{"formula": "the aqueous cleavage of the Si-Si bond of SiF3-Si(SiH3)2GeH3 (a cluster model of SiGe) by HF2⁻", "case": "3 further explicit waters, etchant at 1 mol/L, associative path", "xc": "LC-ωPBE-D3(BJ)/SMD//B3LYP-D4", "remark": "this method missed its lab check", "Gibbs free energy of the product complex relative to the separated reactants at 25 °C [kJ/mol]": -122.1}
{"formula": "the aqueous cleavage of the Si-O bond of Si(OH)3-OH by NH3", "case": "3 further explicit waters, etchant at 1 mol/L, associative path", "xc": "DLPNO-CCSD(T)/CBS//B3LYP-D4 plus ωB97M-V/SMD solvation", "remark": "this method missed its lab check", "Gibbs free energy of the product complex relative to the separated reactants at 25 °C [kJ/mol]": 84.6}
{"formula": "reaction of H3PO4 with Ge(OH)3–OSiH3 (model compound for oxidized SiGe) that cleaves the Ge–O linkage in aqueous solution", "case": "associative pathway, 6 additional explicit waters, etchant concentration 1 mol/L", "xc": "ωB97M-V/SMD//B3LYP-D4", "remark": "this method missed its lab check", "Gibbs free energy of the product complex relative to the separated reactants at 25 °C [kJ/mol]": 32.5}
{"formula": "Si–O bond cleavage in Si(OSiH3)F2-OSiH3 (a cluster model of SiO2) by H3PO4 in aqueous solution", "case": "associative pathway, 6 additional explicit waters, etchant concentration 1 mol/L", "xc": "PBE0-D3(BJ)/SMD//B3LYP-D4", "remark": "this method missed its lab check", "Gibbs free energy of the product complex relative to the separated reactants at 25 °C [kJ/mol]": 46.1}
{"formula": "the aqueous cleavage of the Ti-N bond of Ti(OOH)(OH)2-NHTi(OH)3 (a cluster model of titanium nitride in peroxide) by H2O2 (keeping its O-O bond)", "case": "3 further explicit waters, etchant at 1 mol/L, a path on which the metal first binds the new group", "xc": "r²SCAN-D4/SMD//B3LYP-D4", "remark": "this method missed its lab check; includes the metal's uptake of water; the metal may hold too few waters; forms with a further bridge, which can be much lower, were left out", "Gibbs free energy of the product complex relative to the separated reactants at 25 °C [kJ/mol]": -119.2}
{"formula": "reaction Ge(OH)2F-GeH3 + H2O (Ge-Ge cleavage, aqueous, Ge cluster model)", "case": "microsolvated by 3 additional waters, in pure water, associative channel", "xc": "LC-ωPBE-D3(BJ)/SMD//B3LYP-D4", "remark": "this method missed its lab check; a structure keeps a stray imaginary mode", "Gibbs free energy of the product complex relative to the separated reactants at 25 °C [kJ/mol]": 26.1}
{"formula": "aqueous cleavage of the Si-Si bond of Si(OH)3-SiH2PH2 (a cluster model of phosphorus-doped silicon) by HF", "case": "associative pathway, 3 additional explicit waters, etchant concentration 1 mol/L", "xc": "r²SCAN-D4/SMD//B3LYP-D4", "remark": "this method missed its lab check", "Gibbs free energy of the product complex relative to the separated reactants at 25 °C [kJ/mol]": -104.7}
{"formula": "acid attack by aqueous H3O⁺ on the silicon nitride model cluster SiF3-N(SiH3)2 with hydrolysis of its Si–N bond", "case": "associative path, 1 extra explicit water, 1 M etchant", "xc": "ωB97M-V/SMD//B3LYP-D4", "remark": "this method missed its lab check; with so few waters the separated reactants lie too high, so the etchant seems too reactive", "Gibbs free energy of the product complex relative to the separated reactants at 25 °C [kJ/mol]": -9.4}
{"formula": "aqueous cleavage of the Si-O bond of SiF-O at a corner of the prism Si6O9, on the edge between its two triangles, whose other corners bear H (a cluster model of SiO2) by acid hydrolysis with H3O⁺", "case": "associative pathway, 3 additional explicit waters, etchant concentration 1 mol/L", "xc": "ωB97M-V/C-PCM//B3LYP-D4", "remark": "this method missed its lab check; probably too high, as the hydronium must stay beside the bond", "Gibbs free energy of the product complex relative to the separated reactants at 25 °C [kJ/mol]": 52.3}
{"formula": "Si-H scission by OH⁻ (aq., SiH(GeH3)(OH)-H cluster for SiGe)", "case": "associative pathway, 3 additional explicit waters, etchant concentration 1 mol/L", "xc": "PBE0-D3(BJ)/SMD//B3LYP-D4", "remark": "this method missed its lab check", "Gibbs free energy of the product complex relative to the separated reactants at 25 °C [kJ/mol]": -79.8}
{"formula": "the aqueous cleavage of the Ti-O bond of Ti(OH)3-OTi(OH)3 (a cluster model of TiO2) by HF2⁻", "case": "4 further explicit waters, etchant at 1 mol/L, a path on which the metal first binds the new group", "xc": "PBE0-D3(BJ)/SMD//B3LYP-D4", "remark": "this method missed its lab check; includes the metal's uptake of water; the metal may hold too few waters; forms with a further bridge, which can be much lower, were left out", "Gibbs free energy of the product complex relative to the separated reactants at 25 °C [kJ/mol]": -25.5}
{"formula": "B–N bond cleavage in B(NH2)2–NHB(NH2)2 (cluster model of BN) by aqueous OH⁻", "case": "associative pathway, 3 additional explicit waters, etchant concentration 1 mol/L", "xc": "ωB97M-V/SMD//B3LYP-D4", "remark": "this method missed its lab check", "Gibbs free energy of the product complex relative to the separated reactants at 25 °C [kJ/mol]": -2.4}
{"formula": "the aqueous cleavage of the Al-N bond of AlF2(H2O)-NHAl(OH)2(H2O) (a cluster model of AlN) by HF2⁻", "case": "3 further explicit waters, etchant at 1 mol/L, a path on which the metal first binds the new group", "xc": "ωB97M-V/SMD//B3LYP-D4", "remark": "this method missed its lab check; includes the metal's uptake of water; the metal may hold too few waters; forms with a further bridge, which can be much lower, were left out", "Gibbs free energy of the product complex relative to the separated reactants at 25 °C [kJ/mol]": -102.2}
{"formula": "the aqueous cleavage of the Ge-O bond of Ge(OH)3-OGe(OH)3 (a cluster model of GeO2) by water", "case": "6 further explicit waters, in pure water, associative path", "xc": "ωB97M-V/SMD//B3LYP-D4", "remark": "this method missed its lab check", "Gibbs free energy of the product complex relative to the separated reactants at 25 °C [kJ/mol]": 10.4}
{"formula": "aqueous Ta–O cleavage reaction between NH2OH (reacting at its O site) and TaO(OH)2-OTaO(OH)2 (a molecular model of Ta2O5)", "case": "with 3 extra explicit water molecules and 1 M etchant, route where the new group first attaches to the metal", "xc": "ωB97M-V/C-PCM//B3LYP-D4", "remark": "this method missed its lab check; includes the metal's uptake of water; the metal may hold too few waters; forms with a further bridge, which can be much lower, were left out", "Gibbs free energy of the product complex relative to the separated reactants at 25 °C [kJ/mol]": -86.1}
{"formula": "hydrated F⁻ cleaving the Si-Si bond of SiH3-SiH3, a cluster model of silicon", "case": "associative pathway, 2 additional explicit waters, etchant concentration 1 mol/L", "xc": "ωB97M-V/SMD//B3LYP-D4", "remark": "this method missed its lab check", "Gibbs free energy of the product complex relative to the separated reactants at 25 °C [kJ/mol]": -51.7}
{"formula": "Si-O bond breaking by acid hydrolysis (H3O⁺, aqueous) in the Si(OH)2F-OSi(OH)3 cluster model of SiO2", "case": "associative pathway, 4 additional explicit waters, etchant concentration 1 mol/L", "xc": "LC-ωPBE-D3(BJ)/SMD//B3LYP-D4", "remark": "this method missed its lab check; probably too high, as the hydronium must stay beside the bond", "Gibbs free energy of the product complex relative to the separated reactants at 25 °C [kJ/mol]": 45.4}
{"formula": "the aqueous cleavage of the Hf-N bond of HfF3-NHHf(OH)3 (a cluster model of the oxidised surface of a nitride of Hf) by H2O2 (keeping its O-O bond)", "case": "3 further explicit waters, etchant at 1 mol/L, a path on which the metal first binds the new group", "xc": "ωB97M-V/SMD//B3LYP-D4", "remark": "this method missed its lab check; includes the metal's uptake of water; the metal may hold too few waters; forms with a further bridge, which can be much lower, were left out", "Gibbs free energy of the product complex relative to the separated reactants at 25 °C [kJ/mol]": -255.9}
{"formula": "F⁻ etching of the B–N bond of B(NH2)2–NHB(NH2)2 in water, a cluster representation of boron nitride", "case": "associative pathway, 3 additional explicit waters, etchant concentration 1 mol/L", "xc": "LC-ωPBE-D3(BJ)/SMD//B3LYP-D4", "remark": "this method missed its lab check", "Gibbs free energy of the product complex relative to the separated reactants at 25 °C [kJ/mol]": 52.7}
{"formula": "NH4⁺-assisted cleavage by F⁻ of the Ge–Si bond in a GeH(OH)2-SiH3 cluster representing SiGe in water", "case": "associative reaction path, 1 M etchant as a preformed complex, 3 added explicit waters", "xc": "LC-ωPBE-D3(BJ)/SMD//B3LYP-D4", "remark": "this method missed its lab check", "Gibbs free energy of the product complex relative to the separated reactants at 25 °C [kJ/mol]": 28.7}
{"formula": "the aqueous cleavage of the Si-Si bond of SiF-Si at a corner of a ten-atom cage cut from silicon and capped with H, as on a (111) face (a cluster model of silicon) by F⁻ with NH4⁺", "case": "3 further explicit waters, etchant at 1 mol/L, its parts already together, associative path", "xc": "PBE0-D3(BJ)/SMD//B3LYP-D4", "remark": "this method missed its lab check", "Gibbs free energy of the product complex relative to the separated reactants at 25 °C [kJ/mol]": -36.4}
{"formula": "Si–N bond cleavage in the silicon nitride cluster model Si(NH2)(OH)2-N(SiH3)2 by HF with HCl in aqueous solution", "case": "associative reaction path, 1 M etchant as a preformed complex, 3 added explicit waters", "xc": "ωB97M-V/C-PCM//B3LYP-D4", "remark": "this method missed its lab check", "Gibbs free energy of the product complex relative to the separated reactants at 25 °C [kJ/mol]": -88.2}
{"formula": "Si-Ge bond breaking by NH2O⁻(aq) in SiGe modeled as a Si(OH)3-GeH3 cluster", "case": "associative pathway, 3 additional explicit waters, etchant concentration 1 mol/L", "xc": "LC-ωPBE-D3(BJ)/SMD//B3LYP-D4", "remark": "this method missed its lab check", "Gibbs free energy of the product complex relative to the separated reactants at 25 °C [kJ/mol]": -96.1}
{"formula": "aqueous H2O2/F⁻ oxidation of the Ge-Si bond in a GeH(SiH3)(OH)-SiH3 cluster representing SiGe", "case": "multi-step oxidation pathway, 3 extra explicit waters, 1 mol L⁻¹ pre-associated etchant", "xc": "ωB97M-V/SMD//B3LYP-D4", "remark": "this method missed its lab check", "Gibbs free energy of the product complex relative to the separated reactants at 25 °C [kJ/mol]": -429.6}
{"formula": "the aqueous oxidation of the Si-As bond of SiH2(OH)-AsH2 (a cluster model of arsenic-doped silicon) by H2O2 with F⁻", "case": "3 further explicit waters, etchant at 1 mol/L, its parts already together, multistep oxidation", "xc": "LC-ωPBE-D3(BJ)/SMD//B3LYP-D4", "remark": "this method missed its lab check", "Gibbs free energy of the product complex relative to the separated reactants at 25 °C [kJ/mol]": -365.6}
{"formula": "NH4⁺-assisted cleavage by F⁻ of the Si–Ge bond in a SiH(OH)2-GeH3 cluster representing SiGe in water", "case": "associative reaction path, 1 M etchant as a preformed complex, 3 added explicit waters", "xc": "LC-ωPBE-D3(BJ)/SMD//B3LYP-D4", "remark": "this method missed its lab check", "Gibbs free energy of the product complex relative to the separated reactants at 25 °C [kJ/mol]": -68.4}
{"formula": "aqueous-phase reaction of F⁻ with Si(SiH3)(OH)2-SiH3 (Si cluster model) that breaks the Si-Si bond", "case": "associative pathway, 2 additional explicit waters, etchant concentration 1 mol/L", "xc": "r²SCAN-D4/SMD//B3LYP-D4", "remark": "this method missed its lab check", "Gibbs free energy of the product complex relative to the separated reactants at 25 °C [kJ/mol]": -92.8}
{"formula": "aqueous Si–C hydrolysis by H2O in SiC or SiCO modeled as a SiF3-CH2SiH3 cluster", "case": "microsolvated by 3 additional waters, in pure water, associative channel", "xc": "DLPNO-CCSD(T)/CBS//B3LYP-D4 plus ωB97M-V/SMD solvation", "remark": "this method missed its lab check", "Gibbs free energy of the product complex relative to the separated reactants at 25 °C [kJ/mol]": -53.7}
{"formula": "wet-etch cleavage of the Sn–O linkage of Sn(OH)3–OIn(OH)2(H2O) by HF2⁻ in water, a cluster model of an oxide of In, Ga, Zn or Sn such as IGZO or ITO", "case": "with 3 extra explicit water molecules and 1 M etchant, route where the new group first attaches to the metal", "xc": "ωB97M-V/SMD//B3LYP-D4", "remark": "this method missed its lab check; includes the metal's uptake of water; the metal may hold too few waters; forms with a further bridge, which can be much lower, were left out", "Gibbs free energy of the product complex relative to the separated reactants at 25 °C [kJ/mol]": -121.9}
{"formula": "Si(OH)2F–OSi(OH)3 + H2O (aqueous Si–O cleavage, SiO2 cluster model)", "case": "microsolvated by 2 additional waters, in pure water, associative channel", "xc": "ωB97M-V/SMD//B3LYP-D4", "remark": "this method missed its lab check", "Gibbs free energy of the product complex relative to the separated reactants at 25 °C [kJ/mol]": 19.9}
{"formula": "Ga–As bond cleavage in Ga(OH)2(H2O)-AsH2 (a cluster model of GaAs) by H3PO4 in aqueous solution", "case": "with 4 extra explicit water molecules and 1 M etchant, route where the new group first attaches to the metal", "xc": "ωB97M-V/C-PCM//B3LYP-D4", "remark": "this method missed its lab check; includes the metal's uptake of water; the metal may hold too few waters", "Gibbs free energy of the product complex relative to the separated reactants at 25 °C [kJ/mol]": -16.5}
{"formula": "H3PO4-assisted hydrolysis of the Si–N bond of SiF2-NH in the SiF2NH(SiH2NH) ring (a silicon nitride cluster model) in aqueous solution", "case": "associative pathway, 3 additional explicit waters, etchant concentration 1 mol/L", "xc": "PBE0-D3(BJ)/SMD//B3LYP-D4", "remark": "this method missed its lab check", "Gibbs free energy of the product complex relative to the separated reactants at 25 °C [kJ/mol]": -108.7}